Computed values

Compound & Symmetry & System & Functional & Remark & Result \\
\hline
formation of Co(PF$_3$)$_4$* and H* from CoH(PF$_3$)$_4$* on the Co/Si-terminated CoSi(100) slab with PF$_3$ preadsorbed at a surface density of 2.6 nm⁻² & - & 1.56 nm² cell & RPBE//rev-vdW-DF2 & the clean surface's value is doubtful & transition-state destabilization relative to the clean surface, both energies referenced to the gas (positive = less stable) 0.74 eV \\
isolated slab with 6 metal-atom layers built from bulk P21/c Hf$_{0.5}$Zr$_{0.5}$O$_2$ in the (001) orientation & - & Hf and Zr in alternate planes, 2×1 cell, bare, doped with 1 Ti for Hf per 53 Å² cell, dopants in the second cation layer at the face with the lower vacuum level before doping & one-shot HSE06 on r2SCAN+rVV10 orbitals and geometries & the same calculation in r2SCAN+rVV10 missed its lab check & segregation energy, E(Ti at this site) − E(Ti at film center) -0.111 eV per Ti \\
elementary step HCHO* → CH$_2$* + O* on Br-covered Mo(110) with 6.2 preadsorbed Br atoms per nm² & - & 1.12 nm² cell & harmonic transition-state theory on r2SCAN+rVV10//rev-vdW-DF2 & the same calculation in rev-vdW-DF2 missed its lab check on clean surfaces' barriers & base-10 logarithm of the forward reaction rate constant in s⁻¹ at 200 °C 10.5; base-10 logarithm of the forward reaction rate constant in s⁻¹ at 300 °C 11.0; base-10 logarithm of the forward reaction rate constant in s⁻¹ at 400 °C 11.4; log10 k$_b$ (s⁻¹ per site, unit coverages) at 300 °C -6.8 \\
4H-carborundum & - & Cl dopant on a C site paired with a B dopant on a Si site, 4H polytype, charge +1, spin 1/2, on the hexagonal site of C and the quasi-cubic site of Si, about C1 symmetry, nucleus: Cl with 3 Si at 2.20 to 2.48 Å and 1 B at 2.36 Å, part of the defect, 2.48 Å from the atom with the most spin & HSE & - & spin density integrated over the atom's Voronoi cell 0.020 electrons; s-orbital spin population in the atom's PAW sphere 0.006 electrons; integrated p spin density inside the atomic PAW sphere 0.005 electrons; d-orbital spin population in the atom's PAW sphere 0.002 electrons \\
gas-phase electron-impact dissociative ionization of ScCl$_3$·THF to neutral ScCl$_2$·THF + Cl⁺, with 2 electrons outgoing & - & thf: tetrahydrofuran & r2SCAN-D4//ωB97X-D3(BJ) & not checked against measurements & thermochemical onset at 0 K 18.35 eV \\
Cl loss from Ta(CH$_3$)$_3$Cl$_2$* to give Ta(CH$_3$)$_3$Cl* and Cl* on the Si-terminated (10$\bar{1}$2) facet of TaSi$_2$ already carrying 6.5 I adatoms per nm² & - & 1.53 nm² cell & harmonic transition-state theory on RPBE//rev-vdW-DF2 & the saddle has no imaginary mode on a rigid slab; the surface itself rearranges; the layer rearranges into a higher form than its reference, and a lower one may exist; the search may have missed a lower arrangement of the layer; the saddle is mainly another motion than the bond's breaking; may be too fast, as any rise to the separated fragments isn't counted & log10 of the reactive uptake coefficient at 300 °C, excluding site blocking by the layer -33.6 \\
rutile titanium(IV) oxide & P4$_2$/mnm & Re dopant on a Ti site, net spin 3 μB at charge 0 and 4 μB at charge -1 & DD-r2SCAN & the spin is unsure; depends on the cell's size; the host also self-traps holes; from an extrapolated curve; such barriers missed their lab check, and real ones can be far lower & ΔE$_b$ for hole capture, q = -1 (classical, from potential energy curves along the configuration coordinate) 1.71 eV; Marcus-theory energy barrier to hole capture, initial charge -1 1.87 eV \\
a-InZnO (In:Zn = 1:1) & - & O atom (bonded to 1 In and 3 Zn; to 1 In and 2 Zn without the defect; 3.95 Å from the defect) at an O vacancy (charge +2; the missing O was bonded to 1 In and 2 Zn; nearest metals Zn at 2.1 Å, Zn at 2.1 Å, In at 2.5 Å, In at 3.4 Å and Zn at 3.5 Å) & r²SCAN & such values missed their lab check; a learned potential made the glass & nuclear quadrupole coupling constant C_Q of ¹⁷O 2.27 MHz; EFG asymmetry parameter η 0.37 \\